DFT results

crystal & symmetry & case & theory & result & experiment \\
\hline
Rh2ZnGe3 & Fmm2 & - & PBE & volumetric mass density 8.429 g/cm3; average nearest-neighbor distance 2.602 Å; cell length a 5.509 Å; unit-cell parameter b 8.582 Å; length of lattice vector c 8.152 Å; mean Zn-site bond distance (CN = 15) 3.025 Å & - \\
Cd5Ga3 & Pmmm & - & PBEsol & volumetric mass density 7.986 g/cm3; average nearest-neighbor distance 2.981 Å; cell length a 3.178 Å; unit-cell parameter b 4.178 Å; length of lattice vector c 12.08 Å; mean Cd-site bond distance (CN = 12) 3.057 Å & - \\
Zr4Ni3P8 & P-4m2 & - & PBE & volumetric mass density 5.731 g/cm3; average nearest-neighbor distance 2.456 Å; cell length a 3.602 Å; length of lattice vector c 17.61 Å; average distance from the Zr site to its first coordination shell 2.804 Å & - \\
chromium(III) oxide chloride (CrOCl) & P2/c & - & rev-vdW-DF2 & volumetric mass density 3.676 g/cm3; average nearest-neighbor distance 2.083 Å; cell length a 3.154 Å; unit-cell parameter b 7.663 Å; length of lattice vector c 4.945 Å; β (conventional cell) 128.6 ° & CrOCl (Pmmn): density = 3.5 g/cm³ \\
NbAl2 & Fddd & - & PBE & volumetric mass density 4.815 g/cm3; average nearest-neighbor distance 2.745 Å; cell length a 5.152 Å; unit-cell parameter b 8.472 Å; length of lattice vector c 9.282 Å; mean Al-site bond distance (CN = 14) 2.998 Å & - \\
Mo6NiRh & Pm-3 & (110) plane strained biaxially by +2% & PBE & volumetric mass density 9.978 g/cm3; average nearest-neighbor distance 2.527 Å; d_min(Ni–first shell) 2.743 Å; maximum distance from Ni to its first-shell neighbors 2.797 Å; (110) out-of-plane strain -1.910 % & - \\
GeSi7C8 & R3m & - & r2SCAN & volumetric mass density 3.602 g/cm3; average nearest-neighbor distance 1.890 Å; cell length a 3.097 Å; length of lattice vector c 60.82 Å; mean Ge-site bond distance (CN = 4) 1.939 Å & - \\
HfTiW4 & F-43m & - & PBE & volumetric mass density 14.84 g/cm3; average nearest-neighbor distance 2.822 Å; cell length a 7.550 Å; mean Ti-site bond distance (CN = 16) 3.165 Å & - \\
Ca2ScSbO6 & I4/m & - & PBEsol & volumetric mass density 4.639 g/cm3; average nearest-neighbor distance 2.079 Å; cell length a 5.533 Å; length of lattice vector c 8.019 Å; mean Sb-site bond distance (CN = 6) 1.979 Å & - \\
FePt3Co2 & Pmmm & - & PBE & volumetric mass density 15.37 g/cm3; average nearest-neighbor distance 2.666 Å; cell length a 2.700 Å; unit-cell parameter b 3.737 Å; length of lattice vector c 16.25 Å; mean Co-site bond distance (CN = 12) 2.677 Å & - \\
B1 lead monotelluride & - & +1% strain applied along the [001] axis & PBE & volumetric mass density 7.775 g/cm3; average nearest-neighbor distance 3.283 Å; d_min(Te–first shell) 3.283 Å; maximum distance from Te to its first-shell neighbors 3.317 Å; mean lateral strain ε_lat -0.053 % & unstrained PbTe (Fm-3m): density = 8.2379 g/cm³ (single crystal, 303.2 K) \\
MgPd3 & Cmmm & - & PBE & volumetric mass density 9.144 g/cm3; average nearest-neighbor distance 2.764 Å; cell length a 5.728 Å; unit-cell parameter b 7.405 Å; length of lattice vector c 2.942 Å; mean Pd-site bond distance (CN = 12) 2.810 Å & - \\
HfZr2SnTe8 & Cm & - & r2SCAN+D3(BJ) & volumetric mass density 6.630 g/cm3; average nearest-neighbor distance 2.895 Å; cell length a 15.11 Å; unit-cell parameter b 3.976 Å; length of lattice vector c 14.18 Å; β (conventional cell) 118.1 ° & - \\
HgSSe4 & Pmn2_1 & - & rev-vdW-DF2 & volumetric mass density 4.722 g/cm3; average nearest-neighbor distance 2.391 Å; cell length a 7.709 Å; unit-cell parameter b 7.085 Å; length of lattice vector c 7.063 Å; mean Hg-site bond distance (CN = 5) 2.884 Å & - \\
NbMoSe3Te & P3m1 & - & r2SCAN+rVV10 & volumetric mass density 6.738 g/cm3; average nearest-neighbor distance 2.601 Å; cell length a 3.438 Å; length of lattice vector c 13.32 Å; mean Nb-site bond distance (CN = 6) 2.677 Å & - \\
MoSSe & P-3m1 & ordering with P-3m1 symmetry, 25% of pairs unlike & PBE+D3(BJ) & volumetric mass density 6.205 g/cm3; average nearest-neighbor distance 2.444 Å; cell length a 3.212 Å; length of lattice vector c 24.80 Å & - \\